| formula | system | method | remark | result |
|---|---|---|---|---|
| CoSi in contact with CdTe(001) | - | DFT-r2SCAN | - | interface energy 1.82 J m⁻² |
| film of orthorhombic TiSi(110) on D03 LaMg$_3$(100) | - | r²SCAN+rVV10 | - | ideal work of separation 2.04 J m⁻²; shortest interatomic distance across the interface 2.72 Å; work function difference (TiSi minus LaMg$_3$) 1.00 eV |
| IrTe$_2$ contact to 1L h-BN | - | r²SCAN+rVV10 with HSE06 band edges | - | Φ$_{Bn}$ 3.712 eV; Φ$_{Bp}$ 1.908 eV |
| PtSi on AlP(001) | - | r²SCAN with HSE06 band edges | this method failed a lab check: a barrier's change between two contacts on one III–V crystal; this method failed a lab check: a barrier's change between two nitrides or other such compounds on Si or Ge | Φ$_{Bn}$ 0.93 eV; Φ$_{Bp}$ 1.33 eV |
| NaTaO$_3$/SrTi$_{0.5}$Hf$_{0.5}$O$_3$ interface on a (001) SrTiO$_3$ substrate | - | a dielectric-dependent hybrid+SOC | - | valence band offset E$_v$(NaTaO3) − E$_v$(SrTi0.5Hf0.5O3) -0.130 eV; calculated band gap E$_g$ of NaTaO$_3$ 4.452 eV; calculated band gap E$_g$ of SrTi0.5Hf0.5O3 4.808 eV |
| Ca$_5$Ge$_3$ in contact with Si(100) | - | r²SCAN with HSE06 band edges | - | Φ$_{Bn}$ 0.65 eV; Φ$_{Bp}$ 0.47 eV |
| film of rhombohedral CaCO$_3$(10$\bar{1}$1) on γ-Li$_3$PO$_4$(100) | - | r²SCAN+rVV10 | - | ideal work of separation 0.63 J m⁻²; shortest interatomic distance across the interface 1.96 Å; interface dipole 0.07 eV |
| tetragonal ZnSnAs$_2$(100) on a cubic InP(100) substrate, coincidence cell 2 | - | DFT-HSE06 | not checked against measurements | valence band offset E$_v$(ZnSnAs$_2$) − E$_v$(InP) 0.52 eV; conduction band offset E$_c$(ZnSnAs$_2$) − E$_c$(InP) -0.21 eV |
| a-Sc$_{0.6}$La$_{0.4}$O$_{1.5}$/4H-SiC heterojunction | - | DFT-r2SCAN | a learned potential made the glass | gate dielectric density 4.844 g/cm3; relative permittivity of the insulating film at optical frequencies 4.187 |
| film of C49 ZrSi$_2$(021) on orthorhombic BaCu$_2$Se$_2$(101) | - | r²SCAN+rVV10 | this method failed a lab check: work of separation | ideal work of separation 1.29 J m⁻² |
| film of cubic Ni$_3$Ge(100) on orthorhombic Gd$_3$GaO$_6$(110) | - | r²SCAN+rVV10 | this method failed a lab check: work of separation | ideal work of separation 1.44 J m⁻² |
| In substituting for Ge or Si at the SiO$_2$/Si$_{0.75}$Ge$_{0.25}$(001) interface | 1.66×10¹⁴ per cm² | DFT-r2SCAN | energies inside the insulator are largely the cost of charging the slab; an idealized interface; this method failed its lab check | relative energy E$_{rel}$ at the silicon site in the 1st atomic plane of Si$_{0.75}$Ge$_{0.25}$ (main interface site taken as zero) 1.26 eV; substitutional impurity energy on the silicon site in the bulk region of SiO$_2$, referenced to the principal interface site 5.36 eV; relative energy of an interstitial in the bulk of SiO$_2$ (main interface site as zero) 1.03 eV |
| Pd(111) contact to 1L WSe$_2$ | - | r²SCAN+rVV10 with HSE06 band edges | this method failed a lab check: a barrier's change between two contacts, against spectra | Φ$_{Bn}$ 1.128 eV; Φ$_{Bp}$ 0.622 eV |
| F-43m GaAs(110) on I-42d CuInSe2(110) | - | DFT-HSE06 | - | valence band offset E$_v$(GaAs) − E$_v$(CuInSe$_2$) 0.17 eV |
| film of cubic Fe$_4$N(100) on tetragonal CuBSe$_2$(101) | - | r²SCAN+rVV10 | this method failed a lab check: work of separation | ideal work of separation 2.61 J m⁻² |
| a-ZrO$_2$/largely disordered CaRe interface, interfacial oxygen 4.5 nm⁻² | - | DFT-r2SCAN | a learned potential made the glass | metal work function after separation from the dielectric 2.935 eV |
| film of monoclinic La$_2$Si$_2$O$_7$(011) on cubic BeSe(100) | - | r²SCAN+rVV10 | - | ideal work of separation 1.62 J m⁻²; shortest interatomic distance across the interface 1.52 Å; interface dipole -3.64 eV |
| spinel MgSc$_2$S$_4$(110) on a tetragonal Ga$_2$AsP(112) [zincblende (110)] substrate | - | r²SCAN+rVV10 with HSE06 band edges | - | valence band offset E$_v$(MgSc$_2$S$_4$) − E$_v$(Ga$_2$AsP) -1.91 eV; conduction band offset E$_c$(MgSc$_2$S$_4$) − E$_c$(Ga$_2$AsP) -1.06 eV |
| InBi in contact with AlN(0001) | - | r²SCAN with HSE06 band edges | this method failed its lab check | Φ$_{Bn}$ 1.86 eV; Φ$_{Bp}$ 3.75 eV |
| film of monoclinic Ta$_2$O$_5$(100) on SiC(110) (F$\bar{4}$3m) | - | r²SCAN+rVV10 | - | ideal work of separation 2.05 J m⁻²; shortest interatomic distance across the interface 1.68 Å; interface dipole 0.20 eV |
| film of orthorhombic CrB(010) on tetragonal AlInAs$_2$(001) [zincblende (100)] | - | r²SCAN+rVV10 | this method failed a lab check: work of separation | ideal work of separation 2.21 J m⁻² |
| crystalline NbZrN2 on amorphous Al2O3 | - | r²SCAN with HSE06 band edges | a learned potential made the glass; doubtful | Φ$_{Bp}$ 5.017 eV |
| interface between Ta(110) and LiTaO$_3$(10$\bar{1}$0) (lithium niobate structure) | - | r²SCAN+rVV10 | - | interfacial distance 1.29 Å |